Computed values

Ca3FeO6 (space group R-3) by r2SCAN meta-GGA => maximum atomic magnetic moment μ_max 2.35 μ_B, saturation magnetization 0.35 T, unsigned degree of spin polarisation at E_F 100 %, energy change from FM to the most stable non-FM ordering 26 meV per magnetic atom
ZnNi2O4 (space group I4_1/a, no. 88) by DFT (PBEsol) (remark: the magnetic order is undecided) => maximum atomic magnetic moment μ_max 0.74 μ_B, saturation magnetization 0.34 T, unsigned degree of spin polarisation at E_F 95 %, energy change from FM to the most stable non-FM ordering 2 meV per magnetic atom